DFT results

LaRhNiGa2 [I-4m2] by r2SCAN => phonon-limited resistivity at 300 K 39.1 μΩ cm
TaZr2TiN4 [Pmm2], constrained to the HfZr2TiN4 lattice by PBEsol => phonon-limited resistivity at 300 K 21.3 μΩ cm
Ta3In [P4/mmm] by PBEsol => phonon-limited resistivity at 300 K 26.4 μΩ cm
Hf2WSi6 [C222] by PBEsol => phonon-limited resistivity at 300 K 17.4 μΩ cm
TaHf2Mo3Al2 [C2] by PBEsol (remark: doubtful) => phonon-limited resistivity at 300 K 209.1 μΩ cm
Ti2VMoSi4 [Pmm2] by PBEsol => phonon-limited resistivity at 300 K 23.8 μΩ cm
WMoIrPt [Pmmm] by PBEsol => phonon-limited resistivity at 300 K 12.8 μΩ cm
LaYGaZn [F-43m] by r2SCAN => phonon-limited resistivity at 300 K 53.3 μΩ cm
LaIrAl [P-62m] by r2SCAN => phonon-limited resistivity at 300 K 131.1 μΩ cm
A15 Zr3Sn [Pm-3n] by r2SCAN (remark: doubtful) => phonon-limited resistivity at 300 K 99.5 μΩ cm
Ti2TaN3 [Immm] by PBEsol => phonon-limited resistivity at 300 K 22.6 μΩ cm
BaSr2Mg [P4mm], on the lattice of BaSr2Zn by r2SCAN => phonon-limited resistivity at 300 K 56.6 μΩ cm
Ga2AlN2P [P3m1], +2% biaxial strain in the (11-20) plane, other dimensions held by PBEsol (remark: doubtful) => phonon-limited resistivity at 300 K 37.4 μΩ cm
Pd2In [R3m] by r2SCAN => phonon-limited resistivity at 300 K 9.7 μΩ cm
LaSn [Cmcm] by PBEsol => phonon-limited resistivity at 300 K 51.7 μΩ cm
Hf2VNbN4 [P3m1], constrained to the Hf2TaNbN4 lattice by PBEsol => phonon-limited resistivity at 300 K 65.5 μΩ cm